| Formula | Space group | System | Functional | Remark | Result |
|---|---|---|---|---|---|
| GeLa4Te3 | Cmmm, No. 65 | sulfur incorporated on the tellurium sublattice (site 2 of 2), substitution level 1/12 | PET-OMat-S (machine-learned potential) | - | energy of substitution -0.95 eV |
| anticotunnite magnesium silicide | - | - | HISS | - | average DOS within approximately ±0.4 eV of the Fermi level 0.114 states/eV per atom |
| Ni2Si2Zr | I4/mmm, No. 139 | palladium incorporated on the nickel sublattice, substitution level 1/10 | PBEsol | - | average DOS within approximately ±0.4 eV of the Fermi level 0.603 states/eV per atom |
| Ga4Ge2LaRh | P4/mmm, No. 123 | - | r2SCAN | - | average volume per atom 19.0 A^3/atom |
| TiTa2W8 | - | (001) film, about 14 Å thick (on the ordered crystal's own axes), with Nb for the outermost W | HSEsol | - | calculated bandgap energy 0.00 eV |
| HfPt4Se9Te | P3m1 | - | r2SCAN+D3(BJ) | - | average DOS within approximately ±0.4 eV of the Fermi level 0.205 states/eV per atom |
| BaRhZn2 | R3m | - | r2SCAN | - | unit cell dimension a 4.389 Å; lattice parameter c 16.99 Å |
| RbAgHgSe2 | C2/m | (010) surface, 6.6 Å film | HSEsol | - | calculated bandgap energy 1.88 eV |
| melilite-type Ge2MnO7Sr2 | - | sulfur incorporated on the oxygen sublattice (site 2 of 3), substitution level 1/28 | PBEsol | - | net μ_spin per cell 20 Bohr magnetons; largest local spin magnetic moment μ_spin 4.051 Bohr magnetons |
| Fe4Si2Y | P42/mnm, No. 136 | - | LDA | - | average DOS within approximately ±0.4 eV of the Fermi level 0.895 states/eV per atom; spin polarisation of the electronic states near the Fermi level -14.56 %; largest local spin magnetic moment μ_spin 1.049 Bohr magnetons |
| LaPdGaAl | R3m | (11-20) surface, 8.5 Å film | HSE06 | - | calculated bandgap energy 0.00 eV |
| La4PdZn | P4/mcc, No. 124 | - | r2SCAN | doubtful: it relaxed to a cell whose proportions differ from the given one's by over 8% | average DOS within approximately ±0.4 eV of the Fermi level 1.211 states/eV per atom |
| Y5ScAl4 | P4/mmm | - | WC | - | average DOS within approximately ±0.2 eV of the Fermi level 0.685 states/eV per atom |
| Co2Cu2Ni | I4mm, No. 107 | (1 1 0) face, thickness t = 6.9 Å | HISS | - | calculated bandgap energy 0.00 eV |
| NbPt4Ta | Cmmm, No. 65 | - | PET-OMat-S (machine-learned potential) | - | formation energy referenced to the I4/mmm phases of TaPt2 and NbPt2 -1.450 meV per atom |
| MnNi2Zn | I4/mmm | - | PBEsol | - | unit cell dimension a 3.739 Å; lattice parameter c 6.550 Å; mass per unit volume 8.624 g/cm3; mean nearest-neighbor separation 2.485 Å; shortest nearest-neighbor distance 2.485 Å |
| Ni4Pd | - | film, in (100) orientation,, around 7 Å thick, {211} surface in the parent cubic setting, substitutional Fe on the outermost Ni sites | PBEsol | - | net magnetization 1.03 μB/atom |
| Al4NiPtRu2 | P4/mmm, No. 123 | - | r2SCAN+rVV10 | - | average DOS within approximately ±0.4 eV of the Fermi level 0.288 states/eV per atom |
| Hg3S5Se3Zn5 | P3m1, No. 156 | neutral mercury vacancy (site 3 of 3), supercell size: 48 atoms, reference: pure elements | PET-OMat-S (machine-learned potential) | - | defect formation enthalpy ΔH_f 0.84 eV |
| AgOSeY | R-3m, No. 166 | - | PBEsol | - | frequency of the lowest Γ-point optical mode (negative values denote imaginary frequencies) 76.05 1/cm |
| Sr2GaGeN | P21/m | - | PBEsol+D3(BJ) | doubtful: it includes the strain energy of another functional's geometry | ΔH_f -0.75 eV atom⁻¹ |
| BeCdZnTe3 | P3m1 | (11-20) surface, 4.3 Å film | PBEsol | - | calculated E_g (direct) 2.430 eV |
| Ca2HFBrCl | I212121 | - | r2SCAN+D3(BJ) | - | Hill shear modulus 21.50 GPa; VRH Young's modulus 52.63 GPa; formation energy referenced to the P-4m2 phases of Ca2HFBr2 and Ca2HFCl2 10.33 meV per atom |
| Cs2Rb2TeSSe4 | Cm | - | HSE06 | - | calculated bandgap energy 1.84 eV |
| AsBeHSr | P3m1, No. 156 | neutral arsenic vacancy, periodic cell with 36 atoms | r2SCAN | - | net μ_spin per cell 1 Bohr magnetons; largest local spin magnetic moment μ_spin 0.025 Bohr magnetons |
| CCaFe | - | film, in (100) orientation,, ≈12-Å-thick layer with the outermost Ca substituted by Cd, indices in the ordered crystal's lattice basis | LDA | - | E_vac − E_F 4.61 eV |
| NPdTi2 | P63/mmc, No. 194 | (11-20) face, thickness t = 4.4 Å | r2SCAN | - | average DOS within approximately ±0.2 eV of the Fermi level 0.755 states/eV per atom |
| α-bismuth | - | substitutional niobium atom, substitution level 1/32 | r2SCAN+SOC | - | average DOS within approximately ±0.4 eV of the Fermi level 0.358 states/eV per atom |
| AlHg2KS4 | I222, No. 23 | - | PET-OMAD-S (machine-learned potential) | - | average volume per atom 25.2 A^3/atom |
| CuMgSe4Zn2 | I-42m, No. 121 | (1 0 0) face, thickness t = 5.6 Å | HSE06 | - | average DOS within approximately ±0.2 eV of the Fermi level 0.343 states/eV per atom |
| FeO6YZn | P312, No. 149 | - | r2SCAN-L | doubtful: it includes the strain energy of another functional's geometry | ΔH_f -1.66 eV atom⁻¹ |
| AgSc4Zn | P4/mmm, No. 123 | (1 1 0) face, thickness t = 9.2 Å | PET-MAD-S 1.6 (machine-learned potential) | - | γ_surf 1.25 J/m^2 |